{"compound": "clean gold (111) surface", "system": "ordered monolayer of the alcohol C10H5F17O (R-OH → RO* + ½ H2, R = 1H,1H,2H,2H-perfluorodecyl), 2.75 molecules per nm², 1 per cell", "method": "BEEF-vdW on rev-vdW-DF2 geometries", "remark": "not checked against measurements; without the herringbone reconstruction", "reaction energy per molecule (from the uncoated surface and the gas, negative if favourable) [eV]": 0.37, "work function of the uncoated surface [eV]": 5.37}
{"compound": "polar orthorhombic (Pca21) HfO2 with Mg on 6.25% of the cation sites and Mo on 6.25% of the cation sites", "system": "stress-free, one quasi-random Hf28Mg2Mo2O64 cell, uniform polarization reversal with the polar and spacer layers swapping roles", "method": "PBEsol", "remark": "the same calculation in r2SCAN+rVV10 missed its lab check; another path to the same state is lower; real films switch at far lower fields", "intrinsic coercive field from the path's steepest slope (forward) [MV/cm]": 15.9, "intrinsic coercive field from the path's steepest slope (backward) [MV/cm]": 11.7}
{"compound": "clean cobalt (0001) surface", "system": "ordered monolayer of the alcohol C18H38O (R-OH → RO* + ½ H2, R = octadecyl), 3.81 molecules per nm², 1 per cell", "method": "rev-vdW-DF2", "remark": "not checked against measurements", "reaction energy per molecule (from the uncoated surface and the gas, negative if favourable) [eV]": -2.29, "reaction energy per area (from the uncoated surface and the gas, negative if favourable) [eV/nm²]": -8.7, "work function of the uncoated surface [eV]": 5.22}
{"compound": "4H-SiC", "space_group": "P63mc", "system": "Ge on Si's site next to a vacancy of C, on the hexagonal site of Si and the quasi-cubic site of C, net spin 1 μB at charge -1 and 0 μB at charge -2", "method": "r2SCAN", "remark": "this method missed its lab check", "transition level above valence band (-1/-2) [eV]": 2.36, "transition level below conduction band (-1/-2) [eV]": 0.24}
{"compound": "hexagonal GaN", "system": "Pb_Ga center, charge -1, no free-carrier scattering, 1e20 defects/cm³, averaged over directions", "method": "PBEsol (partly with r2SCAN force constants) + T-matrix and Boltzmann transport", "remark": "the same calculation in r2SCAN missed its lab check on dopants that give free carriers", "lattice thermal conductivity at 300 K (with only the defect's mass change) [W/(m K)]": 101}
{"compound": "clean tantalum (110) surface", "system": "ordered monolayer of the alcohol C10H5F17O (R-OH → RO* + ½ H2, R = 1H,1H,2H,2H-perfluorodecyl)", "method": "BEEF-vdW on rev-vdW-DF2 geometries", "remark": "this kind of calculation missed its lab check", "packing density with the lowest energy per molecule (out of 2.61, 3.26 and 3.72) [molecules/nm²]": 3.26}
{"compound": "dissociation of adsorbed CH3CH(CH3)NCHCHNC(CH3)CH3 into adsorbed CH3CH(CH3)NCHCNC(CH3)CH3 and H on Ni(111)", "method": "rev-vdW-DF2", "remark": "this method missed its lab check", "activation barrier from the adsorbed reactant [eV]": 0.41}
{"compound": "amorphous In-Zn mixed oxide with a molar In-to-Zn ratio of 1:3", "system": "O atom (neighbours Zn at 1.92 Å (which has 3 O), Zn at 2.01 Å (4 O), Zn at 2.05 Å (4 O), Zn at 2.07 Å (6 O); 2.24 Å from the defect) at an O vacancy with one H 3.2 Å away (charge -1; as H on metal; the missing O was bonded to 4 Zn; the metals nearest to the vacant site are Zn at 1.5 Å, Zn at 1.6 Å, Zn at 2.0 Å, Zn at 2.7 Å and Zn at 3.2 Å)", "method": "HSE06 ΔSCF on r2SCAN geometries", "remark": "not checked against measurements; a learned potential made the glass; it may ionize in a larger cell; metals trap two of the electrons, and in HSE06 such forms are almost never as stable as charge +1; without the cell's charged background, about 0.2 eV higher per unit of positive charge", "core-level O 1s binding-energy shift (relative to its element's mean in the defect-free film) [eV]": -0.69}
{"compound": "TiSi", "space_group": "Pnma", "system": "Pd on Si's site", "method": "PBEsol on r2SCAN geometries", "remark": "not checked against measurements", "solution energy (against bulk Pd and bulk Si) [eV]": 1.29}
{"compound": "amorphous In-Zn oxide (In:Zn = 1:2)", "system": "O atom (bonded to 1 In and 3 Zn; 3.23 Å from the defect) at interstitial H (charge +1; as a hydroxyl; nearest metals Zn at 2.5 Å, Zn at 2.6 Å, Zn at 2.6 Å, Zn at 2.7 Å and Zn at 2.9 Å)", "method": "LAK on r2SCAN geometries", "remark": "such values missed their lab check; a learned potential made the glass", "quadrupole coupling C_Q of ¹⁷O [MHz]": -2.11}
{"compound": "reaction Ir(MeCp)(cod)* + O* → Ir(cyclo[CCH2CH2CHCHCH2CH2CH])(MeCp)* + OH* on Ir(111) precovered with 5.0 O per nm²", "system": "1.61 nm² cell, cod: 1,5-cyclooctadiene", "method": "rev-vdW-DF2", "remark": "this method missed its lab check on clean surfaces' barriers; the clean surface's cell may differ in width", "energy of the transition state less that on the clean surface, both relative to the gas [eV]": 0.13}
{"compound": "Si0.5Ge0.5(100), with OH on each dimer's Si and H on its Ge, on alternate sides of the row", "system": "surface O atom (bonded to Si, and to Al of the adsorbate; level with the adsorbate-free surface's top heavy atom) beside the adsorbed product of the step O-H* + AlMe3 → O-AlMe2* + CH4, coverage 0.82 per nm²", "method": "HSE06 ΔSCF on r2SCAN+rVV10 geometries", "remark": "its lab check passed, but had no case like this; one random arrangement of the alloy; the product may have lower forms", "core-level O 1s binding energy (from the vacuum level of the adsorbate-free surface, calibrated to one measured line) [eV]": 535.31}